Calculated properties

reaction of gaseous MoBr₄ with 6 Si₂Cl₆(g) to give solid MoSi₂, 4 SiBrCl₃(g) and 6 SiCl₄(g) by ωB97M-V with measured sublimation enthalpies and rev-vdW-DF2's formation energy of the solid (remark: this method missed its lab check) → ΔH(298 K) of reaction -5.74 eV
Mo(s) formation from Mo(C₆H₆)₂(g) and 6 NH₃(g) with 6 HCN(g) and 6 CH₄(g) as by-products by ωB97M-V with measured sublimation enthalpies (remark: this method missed its lab check) → ΔH(298 K) of reaction 3.06 eV
conversion of 5 gaseous Ti(N(CH₃)₂)4 and 12 gaseous SiHCl₃ into solid Ti₅Si₃, 9 gaseous SiCl₄, 20 gaseous CH₃NCH₂ and 16 gaseous H₂ by ωB97M-V with measured sublimation enthalpies and rev-vdW-DF2's formation energy of the solid (remark: this method missed its lab check) → ΔH(298 K) of reaction 20.46 eV
reaction Cu(hfac)2(g) + CH3CH2OH(g) → Cu(s) + 2 Hhfac(g) + CH3CHO(g), Hhfac: hexafluoroacetylacetone (enol), hfac: hexafluoroacetylacetonate by ωB97M-V with measured sublimation enthalpies (remark: this method missed its lab check) → ΔH(298 K) of reaction 0.08 eV
reaction Co(iPr-amd)2(g) + 2/3 Si3H8(g) → CoSi2(s) + 4 CH3CCH(g) + 2 CH3CN(g) + 26/3 H2(g) + N2(g), iPr-amd: N,N'-diisopropylacetamidinate by ωB97M(2) with measured sublimation enthalpies and rev-vdW-DF2's formation energy of the solid (remark: the same calculation in ωB97M-V missed its lab check) → ΔH(298 K) of reaction 9.00 eV
reaction IrCl(CO)3(g) + Zn(C2H5)2(g) → Ir(s) + Zn(C2H5)Cl(g) + 1/2 C2H4(g) + 1/2 C2H6(g) + 3 CO(g) by CCSD(T) with measured sublimation enthalpies → ΔH(298 K) of reaction 0.33 eV
Ni(s) formation from Ni(CO)₄(g) and 4 H₂O₂(g) with 4 CO₂(g) and 4 H₂O(g) as by-products by ωB97M(2) with measured sublimation enthalpies (remark: the same calculation in ωB97M-V missed its lab check) → ΔH(298 K) of reaction -12.20 eV
conversion of gaseous WO₂Cl₂ + 3 SiH₄ into solid W and gaseous SiCl₂ + 2 SiO + 6 H₂ by ωB97M-V with measured sublimation enthalpies (remark: this method missed its lab check) → ΔH(298 K) of reaction 2.16 eV